Computed values

crystal & symmetry & system & theory & remark & result \\
\hline
TaCuS2 & P63mc & +3% biaxial strain in the (0001) plane & DFT-r2SCAN & doubtful & average DOS within approximately ±0.2 eV of the Fermi level 0.029 states/eV per atom \\
LiCaAlAs2 & Pmmm & on the lattice of LiCaAlP2 & DFT-PBE & doubtful & average DOS within approximately ±0.2 eV of the Fermi level 0.479 states/eV per atom \\
bcc tungsten & - & - & AM05 & - & average DOS within approximately ±0.2 eV of the Fermi level 0.451 states/eV per atom; avg. Fermi velocity v$_{F}$ 8.265 10⁵ m/s \\
TiY$_{3}$O$_{6}$ & No. 189 & +1% equibiaxial strain in (0001) & DFT-r2SCAN & - & average DOS within approximately ±0.2 eV of the Fermi level 0.391 states/eV per atom; spin polarisation in the vicinity of the Fermi level 78.79 %; maximum site-projected spin moment 0.663 μB; E$_{strained}$ − E$_{unstrained}$ 1.350 meV/atom; average in-plane stress (tensile positive) 1.600 GPa \\